DFT results

- Cu2 F8 Ni1 Sr1 [P2/m, No. 10]: DFT-PBEsol (remark: not the ground state) mean Cu-site bond distance (CN = 6) 2.061 angstrom
- Cu1 S4 Sn2 Y1 [P2/m, No. 10]: DFT (r2SCAN) mean Cu-site bond distance (CN = 6) 2.677 angstrom